Computed values

Compound  System  Functional  Remark  Enthalpy at 298 K relative to the separated reactants [kJ/mol]
reactant complex of the gas-phase ligand exchange Pt(CH3)2(cod) + AlH(CH3)2 → PtH(CH3)(cod) + Al(CH3)3  singlet; cod: 1,5-cyclooctadiene  PBE0-D3(BJ)//ωB97X-D3(BJ)  not checked against measurements  -54.5